Simulation summary

Formula; Symmetry; System; Method; Remark; Result
chlorinated α-Al₂O₃(0001), 5.1 Cl (terminal) and 5.1 OH (bridging) per square nanometre; -; reaction O-H* + HfCl4 → O-HfCl3* + HCl (first ligand exchange), 1.37 nm² cell; RPBE//r2SCAN+rVV10; r2SCAN+rVV10 missed its lab check on barriers; "barrier height ΔE‡ referenced to the adsorbed reactant state 2.95 eV; barrier height measured from the separated reactants 3.90 eV; activation energy of the back reaction from an intermediate 0.48 eV"
adsorbate-free In₂O₃(111) in the bixbyite structure; -; "F atom (bonded to C; one of 6 alike) of intact adsorbed hexafluoroacetylacetone (enol), coverage 0.56 per nm²"; HSE06 ΔSCF on r2SCAN+rVV10 geometries; its lab check passed, but had no case like this; EB(F 1s) (adsorbate-free surface E_vac = 0, calibrated to one experimental line) 692.86 eV
initially bare α-MoO3(010), after adsorbing 3.1 HBr per nm²; -; 1.29 nm² cell; r2SCAN+rVV10; "a rebuilt layer, which a real surface needn't reach; the slab may be too thin"; "mean QTAIM charge of added bromine bonded to 1 neighbouring Mo, with at least one such neighbour more than 0.6 Å above it -0.43 e; mean length of the bonds from added Br to its Mo neighbours (1 bonded, one or more over 0.6 Å higher than the Br) 2.538 Å"
bare Ni(111); -; ordered monolayer of the thiol C11H24S (R-SH → RS* + ½ H2, R = undecyl), 3.85 molecules per nm², 1 per cell; r2SCAN+rVV10 on rev-vdW-DF2 geometries; "not checked against measurements; uncertain by about 0.2 μB"; change in spin moment of the ferromagnetic slab upon adsorption -0.3 μB per molecule
cubic hafnium mononitride; Fm3̄m, #225; Pᵢ diffusion, at rest P takes a site of N and pushes that atom out; RPBE + harmonic transition-state theory on rescaled r2SCAN geometries and vibrations; "not checked against measurements; the small cell strains the interstitial, raising its energy; the small cell strains the saddle, raising its energy; most of the impurity would be trapped at vacancies, so a measured diffusivity would be lower"; "log₁₀[D(100 °C)/(m² s⁻¹)] -45.4; log₁₀[D(400 °C)/(m² s⁻¹)] -28.0; log₁₀[D(800 °C)/(m² s⁻¹)] -20.0; Arrhenius activation energy Ea of diffusion at 400 °C 2.89 eV; log₁₀ of the diffusivity prefactor in m²/s at 400 °C -6.4"
N-on-O substitutional defect near the amorphous HfO₂/amorphous InGaZn₄O₇ heterointerface; -; 6.7 Å into the amorphous InGaZn4O7 from interface 1; HSE06; "one site in one model; shallow levels aren't counted; includes a wider rearrangement of the stack; a more oxidized form may be more stable; its depth differs with its charge"; stable charge state q at EF = EV (amorphous InGaZn₄O₇) 5 e
monoclinic hafnium dioxide; P2₁/c, #14; W_Hf-Y_Hf, charge -1, spin 1, about C1 symmetry, nucleus: Hf with 7 O at 2.04 to 2.23 Å, 3.4 Å from the atom with the most spin; DD-PBE0 on HSE06 geometries; "hardly checked against measurements for such a metal; the isotropic part lacks core polarization"; "isotropic component of the ¹⁷⁷Hf hyperfine tensor 5.29 MHz; ¹⁷⁷Hf dipolar HFC A_dip (A∥ = A_iso + 2A_dip) 0.18 MHz"
vacancy on the Si site near the interface of SiO₂ on the polar faces of 4H-polytype SiC, model 3; -; 5.8 Å into the 4H-SiC from interface 1, the Si face, (0001), of 4H-SiC against SiO2, at a site bonded to 4 C; HSE06; "one site in one model; a metastable level; the defect moves or rebonds away from this site; includes a wider rearrangement of the stack; this method missed its lab check"; +1/-1 trap level above the valence band edge of 4H-SiC 2.19 eV
amorphous In-Ga oxide (In:Ga = 3:1); -; O atom (neighbours In at 2.08 Å (which has 5 O), In at 2.11 Å (6 O), In at 2.12 Å (6 O)), defect-free, quenched sample 5, 1 eV broadening, energy scale calibrated to ZnO's measured peak; LAK with a full core hole on r2SCAN geometries; "such values missed their lab check; a learned potential made the glass"; "oxygen K-edge XAS onset (0.25 Mb cross-section threshold) 531.45 eV; centre of gravity of the oxygen K-edge X-ray absorption spectrum over 528–548 eV 538.34 eV; O K-edge XAS peak position (1st of 3 peaks) 533.2 eV; energy of the 2nd of 3 maxima in the oxygen K-edge X-ray absorption spectrum 535.7 eV; O K-edge XAS peak energy E_peak (3rd of 3) 538.5 eV"
tetragonal Al₄Ca; I4/mmm, #139; Nᵢ-V_Ca; PBEsol; "not checked against measurements; probably only metastable against splitting into two defects"; "ΔEf relative to the most stable N site (Al-rich limit set by E_f = 0 for a native defect) 0.35 eV; ΔEf relative to the most stable N site (Ca-rich limit set by E_f = 0 for a native defect) 2.48 eV; formation energy relative to the most stable N site, at the midpoint of the chemical potential range 1.40 eV"
reaction of TaBr₅ with PH₃ to form Ta(PH₂)Br₄ and HBr in the gas phase; -; -; transition-state theory with Eckart tunneling on PW6B95-D3(BJ)//ωB97X-D3(BJ); the same calculation in ωB97M-V missed its lab check on rates; "log₁₀[k∞(100 °C)/(cm³ molec⁻¹ s⁻¹)] -25.3; log₁₀[k∞(200 °C)/(cm³ molec⁻¹ s⁻¹)] -22.8; log₁₀[k∞(300 °C)/(cm³ molec⁻¹ s⁻¹)] -21.2; log₁₀[k∞(400 °C)/(cm³ molec⁻¹ s⁻¹)] -20.0"
[Ce(C₈H₄O₄)(H₂O)₈]⁺(aq); -; "tricapped trigonal prismatic, doublet, ligand bound by 1 carboxyl O; ligand, in any protonation state: phthalate"; ωB97M-V/SMD//B3LYP-D4 with no outer waters; -; "Wiberg bond order of the Ce–O(carboxyl) bond 0.43; min. Ce–O(aqua) Wiberg bond order (WBO) 0.25; WBI_max(Ce–OH₂) 0.31"
reaction Al(N(CH3)2)(CH3)* → Al(N(CH3)2)* + CH3* on Al-terminated D023-ZrAl3(110); -; -; RPBE//rev-vdW-DF2; this method puts whole depositions too far uphill; ΔE_rxn (species adsorbed separately) 0.57 eV
N on O's site near the interface of amorphous Al2O3 on amorphous In3GaZn2O8; -; 0.2 Å into the amorphous Al2O3 from interface 1, at a site bonded to 3 Al; HSE06; "one site in one model; this method missed its lab check"; isotropic HFCC (14N) of the atom with the largest spin population, charge state 0 19.7 MHz
S-substituted N dangling bond (two Si neighbours) near the Si₂N₂O/Si(001) interface; -; 0.4 Å into the amorphous Si2N2O from interface 1; r2SCAN; "one site in one model; the defect moves or rebonds away from this site; not checked against measurements"; passivation reaction energy (negative if exothermic) exchanging atoms with orthorhombic S8 and N2 molecules (Fermi level at mid-gap of Si) 0.59 eV
bixbyite scandium(III) oxide; -; Gd_Sc center, on the 24d site with 6 O neighbours at a mean 2.12 Å; r2SCAN with HSE06 band edges; a further charge may be stable; only stable charge state 0.00 e